crystal; space group; functional; ΔHf [eV per atom]; experimental value
Bi2O3; Iba2; r2SCAN+rVV10; -1.32; Bi2O3 (P21/c): formation enthalpy -138 kcal/mol (298 K)